First-principles data

ordered Ga<sub>0.5</sub>Al<sub>0.5</sub>Sb (Pm), neutral Sb on the Ga site (site 2 of 3), relative to the pure elements, supercell of 24 atoms by AM05 (remark: doubtful: it includes the strain energy of another functional's geometry) -> energy of formation 1.6 eV
ordered Ge<sub>0.5</sub>Si<sub>2.5</sub>N<sub>4</sub> (Pm), neutral Ge on the Si site (site 2 of 5), relative to the pure elements, supercell of 28 atoms by PW91 (remark: doubtful: it includes the strain energy of another functional's geometry) -> energy of formation 3.0 eV
Al<sub>5</sub>GaAs<sub>2</sub>Sb<sub>4</sub> (C2), neutral As on the Al site (site 2 of 5), relative to the pure elements, supercell of 36 atoms by GGA-PBE (remark: doubtful: it includes the strain energy of another functional's geometry) -> energy of formation 1.6 eV
hexagonal LiO, neutral O vacancy defect, 32-atom supercell, O-rich conditions by LDA (remark: doubtful: it includes the strain energy of another functional's geometry) -> energy of formation 1.3 eV
Ge<sub>7</sub>C (P3m1), neutral Ge vacancy defect (site 3 of 7), 32-atom supercell, C-rich conditions by LDA (remark: doubtful: it includes the strain energy of another functional's geometry) -> energy of formation 2.0 eV
ordered Mg<sub>0.5</sub>Zn<sub>0.5</sub> (P6<sub>3</sub>/mmc), neutral Zn on the Mg site (6-fold site), 36-atom supercell, Zn-rich conditions by MACE-MPA-0 (machine-learned potential) -> energy of formation -0.4 eV
Ga<sub>3</sub>PSb<sub>2</sub> (P3m1), neutral Ga on the Sb site (site 2 of 2), relative to the pure elements, supercell of 24 atoms by GGA-PBE (remark: doubtful: it includes the strain energy of another functional's geometry) -> energy of formation 0.8 eV
SbFeO<sub>3</sub> (R3c), neutral Fe vacancy defect, relative to the pure elements, supercell of 30 atoms by GGA-PBEsol (remark: doubtful) -> energy of formation 2.1 eV